Computed values

Within r²SCAN, interstitial F next to interstitial O in zinc-blende SiGe in F-43m (an ordered alloy, in its lowest form at each charge) (remark: not checked against measurements) is found to have a lowest diagonal component of the elastic dipole tensor in its principal axes, for charge state -1 and a Fermi level at the valence band edge (positive if it swells the crystal) of 2.4 eV, an intermediate principal value of the elastic dipole tensor (positive = expansive) for charge state -1, Fermi level at the VBM of 4.6 eV and a largest elastic dipole eigenvalue at charge -1, Fermi energy at the valence-band maximum (positive if the lattice expands) of 17.5 eV.
O interstitial in an amorphous In-Ga mixed oxide (In:Ga = 1:1 by moles of metal) (at a site where it rests at charge 0 as a peroxide ion, with O bonded to In at 2.17 Å, In at 2.19 Å, and O bonded to Ga at 1.96 Å, Ga at 2.20 Å, In at 2.29 Å, Fermi level at the conduction band minimum, against ½O2) was studied in r²SCAN (remark: a learned potential made the glass; not checked against measurements, and a related check on crystals missed; a single hole may be bound too weakly; one site in one model), where its formation energy in charge state -1 equals 0.36 eV.
Within r2SCAN+rVV10, the band of the Ge-Cl stretch of Cl bonded to Ge (one mode per cell) at the reacting site after the step SiH2Cl2(g) → SiH2Cl* + Cl* (at neighbouring atoms of two dimers in one row (bare Ge and bare Ge)) on otherwise H-terminated Si(001)-2×1 (2.4 nm² supercell) (remark: the product may have lower forms) is found to have a mean length of the bonds involved in the stretch of 2.190 Å and an axial component of the bond's Cartesian interatomic force constant of 11.3 eV/Å².
The initial uptake of bis(cyclopentadienyl)dihydridomolybdenum after the inhibitor bis(dimethylamino)dimethylsilane (100 Pa; a full layer wherever it stays) on bare Mo(110) versus amorphous Si3N4 with 4.3 NH2 and 4.3 NH per nm² (precursor at 10 Pa) was studied in transition-state theory on optB88-vdW//r2SCAN+rVV10 (no better than guessing on published processes) (remark: r2SCAN+rVV10 missed its lab check on sticking probabilities; first steps on ideal surfaces, not a film's selectivity; one patch of a glass that a learned potential made; the slab has a lower form; this approach missed its lab check on selectivity; uptake on Mo(110) is rough), where its lg of the substrate-to-substrate uptake rate ratio, Mo(110) divided by Si3N4, T = 150 °C equals 4.5, its lg of the substrate-to-substrate uptake rate ratio, Mo(110) divided by Si3N4, T = 250 °C equals 3.7 and its lg of the substrate-to-substrate uptake rate ratio, Mo(110) divided by Si3N4, T = 350 °C equals 3.3.
Al3Zr2 in Fdd2 (r2SCAN cell and atomic positions, with b > a > c) was studied in HSE06 + Boltzmann transport with a constant mean free path (remark: the same calculation in r2SCAN missed its lab check; so anisotropic that a polycrystal's value can lie far from the mean), where its Hall carrier density at 295 K from the absolute value of the average Hall coefficient equals 1.37 ×10²² cm⁻³ and its Hall mobility per nanometre of carrier mean free path (T = 295 K) equals 2.27 cm²/Vs.
The reaction [C4H7O2]* + Mo(CO)6 → [C4H7O2]Mo(CO)5* + CO at a full inhibitor layer of butanoic acid (bound by nPrCOOH + OH* → C4H7O2* + H2O; 4.5 per nm²) on amorphous Al2O3 with 7.2×10¹⁴ OH/cm² (1.11 nm² periodic slab, gas held at 10 Pa) was studied in transition-state theory on HSE06-D3(BJ)//r2SCAN+rVV10 (remark: not checked against measurements; one patch of a glass that a learned potential made; the slab has a lower form; with estimated vibrations), where its log10 of the net rate per site in s⁻¹ at 150 °C, ignoring competing reactions equals -15.4, its log10 of the net rate per site in s⁻¹ at 250 °C, ignoring competing reactions equals -12.5 and its log10 of the net rate per site in s⁻¹ at 350 °C, ignoring competing reactions equals -10.5.
The reaction Zr* + Hhfac(g) → Zr(hfac)* + H* (on O) at a top Zr atom (originally bonded to 6 O) on bare m-ZrO2(-111) surface (surface unit cell of 1.33 nm²) was studied in rev-vdW-DF2//r2SCAN+rVV10 (remark: not checked against measurements), where its ligand-uptake reaction energy equals -2.51 eV.
Within r²SCAN, an excess Cu atom dissolved in methylated organosilicate (SiCOH), one –CH3 per Si (in the +2 charge state, mean over the most stable site of each cell) (remark: the glass is a bond-switching model) is found to have a net Bader charge of Cu of 1.24 e and a N↑ − N↓ of 1 Bohr magnetons.
Within r2SCAN+rVV10, the etch step *ReO3 + *F → ReO3F(g) (the Re is an adatom, and takes F from the terrace) on Re(0001) with a terrace F density of 3.8 per nm² (surface unit cell of 1.05 nm²) (remark: the saddle covers only part of the step) is found to have a r(Re-F) at the TS, bond formed of 3.64 Å, a Re-F distance at the transition state, a bond that the reaction breaks, shorter of two of 2.83 Å, a Re-F distance at the transition state, a bond that the reaction breaks, longer of two of 3.11 Å and a lower limit of the imaginary vibrational frequency at the transition state of 111 cm-1.
Within GGA-PBEsol, interstitially dissolved H at the [001] symmetric tilt Σ5 (310) boundary in CsCl-type IrAl (one solute per 0.85 nm² of boundary area) (remark: not checked against measurements) is found to have a Rice-Wang change in cleavage work per impurity atom (negative when embrittling), impurity left in place on cleavage of -0.69 eV.
Within collision theory for hard spheres 5 Å across, the gas-phase oxidative addition NbCp(CO)3 + HCl → NbHCpCl(CO)3 (remark: not checked against measurements; no saddle was found, and the real rate may be far lower; may be far slower at low pressure) is found to have a log10 of an upper limit on the rate constant (cm³ molecule⁻¹ s⁻¹) at 100 °C in the high-pressure limit of -9.4, a log10 of an upper limit on the rate constant (cm³ molecule⁻¹ s⁻¹) at 200 °C in the high-pressure limit of -9.4, a log10 of an upper limit on the rate constant (cm³ molecule⁻¹ s⁻¹) at 300 °C in the high-pressure limit of -9.3 and a log10 of an upper limit on the rate constant (cm³ molecule⁻¹ s⁻¹) at 400 °C in the high-pressure limit of -9.3.
Al substituting for Hf paired with an O vacancy at the 180° domain wall on (010) in polar orthorhombic (Pca2₁) HfO2 (for a complex in the +1 charge state at (0, 0, 0) and (0.25, -0.25, 0.25) of the nonpolar parent cell, 3-fold oxygen site, one complex per 53 Å² of Pbca-like wall, tetragonal distortion inverted, polar layers in registry) was studied in HSE06 on r2SCAN+rVV10 geometries (remark: not checked against measurements; uncorrected for its images' field, which can attract the wall), where its defect–domain-wall binding energy (positive = attractive) equals -0.004 eV and its unsigned energy difference of the defect between the two domains equals 0.345 eV.
Within B2GP-PLYP-D3(BJ)//ωB97X-D3(BJ), gaseous MoCpMe2⁺ (triplet, cation of: (cyclopentadienyl)dimethylmolybdenum) (remark: a ground state's spin is unsure) is found to have a singlet–triplet electronic energy gap (E_S − E_T) of 0.01 eV.
the gas-phase reaction CI4 → CI3 + I was studied in CCSD(T)//PBE0-D3(BJ), where its BDE at 298 K equals 158.9 kJ/mol.
the reaction CH3NH2* → CH3NH* + H* on Mo(321) was studied in optB88-vdW//rev-vdW-DF2 (remark: not checked against measurements), where its reaction energy at infinite separation of the adsorbed species equals -1.26 eV.
Within GGA-PBEsol, AlB2 in P6/mmm (remark: not checked against measurements) is found to have a square of the intraband plasma energy along the a axis of 70.4 eV² and a c-axis Drude plasma energy squared of 106 eV².
Within r2SCAN+rVV10, Ba-doped monoclinic Hf0.5Zr0.5O2 (P21/c) with Ba on 6.25% of cation sites and charge-compensating vacancies on 3.12% of O sites (in-plane lattice fixed to the polar phase's (001) plane at -2% biaxial strain, most stable orientation of this phase, one Hf15Zr15Ba2O62 special quasirandom structure) is found to have a calculated density of 8.097 g cm⁻³ and an effective polar optical phonon frequency of 350 cm-1.
Within HSE06 (partly with r2SCAN force constants) + T-matrix and Boltzmann transport, Ta replacing Ga in alpha-gallium(III) nitride (charge state +2, free-carrier scattering neglected, defect concentration 1 × 10²⁰ cm⁻³) (remark: the same calculation in r2SCAN missed its lab check on dopants that give free carriers; the defect's scattering is probably a little low; from a small supercell, whose images affect the defect strongly) is found to have a mean defect scattering rate of 1 THz phonons of 0.17 ns⁻¹, a mean defect scattering rate of 1.5 THz phonons of 0.96 ns⁻¹, a mean defect scattering rate of 2 THz phonons of 3.8 ns⁻¹, a mean defect scattering rate of 3 THz phonons of 48 ns⁻¹, a mean defect scattering rate of 4 THz phonons of 93 ns⁻¹ and a mean defect scattering rate of 6 THz phonons of 51 ns⁻¹.
one Ti atom on free-standing graphene with a single C vacancy was studied in HSE06+rVV10 on r2SCAN+rVV10 geometries (remark: not checked against measurements; leaving the opening costs more), where its activation energy for penetration of the sheet from the site where it lands equals 3.88 eV.
the gas-phase reaction TiEt4 → TiEt3 + Et was studied in a collision-limit estimate on r2SCAN-D4//PBE0-D3(BJ) (remark: not checked against measurements), where its maximum possible log10 k∞ at 200 °C, k∞ in s⁻¹ equals -7.2, its maximum possible log10 k∞ at 300 °C, k∞ in s⁻¹ equals -2.5 and its maximum possible log10 k∞ at 400 °C, k∞ in s⁻¹ equals 0.7.
Within PBE0-D3(BJ)//ωB97X-D3(BJ), the gas-phase dissociative ionization e⁻ + Mn(EtCp) → Mn⁺ + EtCp + 2 e⁻ (remark: not checked against measurements) is found to have a thermodynamic threshold energy at 0 K of 9.61 eV.
RuO4 adsorbed on a-Si3N4 with 4.3 F/nm² and 4.3 NH/nm² (1.16 nm² periodic slab, gas held at 10 Pa) was studied in transition-state theory on optB88-vdW//r2SCAN+rVV10 (remark: not checked against measurements; one patch of a glass that a learned potential made; the slab has a lower form), where its log10(equilibrium coverage) of the molecularly adsorbed species at 250 °C, as a fraction of sites and with reactions neglected equals -6.0.
gaseous Ga(O)H (name: hydridooxogallium) was studied in ωB97M-V//ωB97X-D3(BJ), where its proportion of O 2p character in the vertically ionised molecular orbital equals 85 %, its proportion of Ga 4p character in the vertically ionised molecular orbital equals 12 % and its RMS radius of the vertically ionized orbital equals 1.1 Å.
One Ar atom in AlN in the amorphous state (guest at the transition state, in the ring of 6 Al and 6 N forming one cell's bottleneck, centered 1.91 Å from the nearest atom of the guest-free glass, with a closest Ar–Al contact of 2.25 Å) was studied in r2SCAN+rVV10 (remark: a learned potential made the glass; bonds of the glass change; a lower path may be missing), where its net Bader charge of the argon atom equals -0.22 e, its displacement of the most displaced atom of the amorphous host equals 0.88 Å, its strain energy of the glass network equals 2.83 eV and its residual E_strain (gas removed) equals 0.05 eV.
Within transition-state theory on r2SCAN+rVV10, the reaction O-H* + AlMe2(OiPr) → O-AlMe2* + iPrOH (AlMe2(OiPr) = isopropoxodimethylaluminium) on Cu2O(100) with 5.6×10¹⁴ cm⁻² bridging OH (copper native oxide model) (1.43 nm² periodic slab, gas held at 10 Pa) (remark: not checked against measurements) is found to have a −k_B d ln k_des/d(1/T) of the gaseous product at 250 °C of 1.14 eV, a log10 of the prefactor of desorption of the gaseous product in s⁻¹ at 250 °C of 17.4 and a log10 k_des (k_des in s⁻¹) for the gaseous product at 250 °C of 6.4.
Within r2SCAN+rVV10, wurtzite GaN with 16.7% Sc on the cation sublattice (film orientation (0001), +3% biaxial strain, Ga40Sc8N48 simulation cell, one quasi-random structure) (remark: this method missed its lab check) is found to have a high-frequency dielectric constant perpendicular to the c axis of 5.80 and an electronic dielectric constant along [0001] of 5.84.
Within ωB97M-V//ωB97X-D3(BJ), the gas-phase dissociative ionization e⁻ + SnH3(OSiMe3) → SnH3 + OSiMe3⁺ (rearranged) + 2 e⁻ (remark: not checked against measurements) is found to have a thermodynamic threshold energy at 0 K of 9.97 eV.
Within optB86b-vdW on r2SCAN geometries, Ru replacing Cu in copper dialuminide in I4/mcm (remark: not checked against measurements) is found to have a solution energy of Ru relative to bulk Ru and bulk Cu of -0.79 eV.
the aqueous oxidation of the Si-Si bond of Si(OH)-Si at a corner of a ten-atom cage cut from silicon and capped with H, as on a (111) face (a cluster model of silicon) by H2O2 (multistep oxidation in 1 M etchant with 3 extra explicit solvent waters) was studied in r2SCAN-D4/SMD//B3LYP-D4 (remark: this method missed its lab check; in ωB97M-V/SMD it lies below a neighboring minimum, so is no barrier from that side), where its first transition-state free energy with respect to infinitely separated reactants (silicon–oxygen bond formation and hydrogen transfer, 25 °C) equals 66.3 kJ/mol.
Within PBEsol on r2SCAN geometries, interstitial Co in WSi2 in I4/mmm (remark: not checked against measurements; may not be converged with the cell's size; the lone guest isn't fully relaxed) is found to have a Co defect formation energy (reference: elemental bulk Co) of 1.94 eV.
the gas-phase dissociative ionization e⁻ + MgH(OiPr) → MgH⁺ + OiPr + 2 e⁻ was studied in B2GP-PLYP-D3(BJ)//ωB97X-D3(BJ) (remark: not checked against measurements), where its thermodynamic threshold energy at 0 K equals 11.22 eV.
An In atom (bonded to 6 O at 2.13 to 2.29 Å) in In2O3 in the amorphous state (quenched structure 1, no defects) was studied in LAK on r2SCAN geometries (remark: such values missed their lab check, which had only other elements; a learned potential made the glass), where its quadrupole coupling constant C_Q of ¹¹⁵In equals 154 MHz.